We ran non-spin-polarized r2SCAN+rVV10//rev-vdW-DF2 in VASP on CH$_3$N(ads) → CH$_2$N(ads) + H(ads) on TiSi(210) (remark: the same calculation in rev-vdW-DF2 missed its lab check; these minima needn't be the lowest) and found that its E$_{TS}$ − E$_{min}$, with min the local minimum just before the transition state is 0.790 eV and its activation energy for the back reaction from the local minimum just after the saddle point is 0.143 eV.
When ZnCl$_2$(a) → ZnCl(a) + Cl(a) on the Cu(111) facet is calculated with non-spin-polarized r2SCAN+rVV10//rev-vdW-DF2 in VASP (remark: the same calculation in rev-vdW-DF2 missed its lab check; these minima needn't be the lowest), the E$_{TS}$ − E$_{min}$, with min the local minimum just before the transition state is -0.005 eV and the activation energy for the back reaction from the local minimum just after the saddle point is 0.356 eV.